First-principles data

Y3PdAl3Ge2 (space group P-62m) was studied in DFT (r2SCAN), where its volume equals 19.8 Å³ per atom.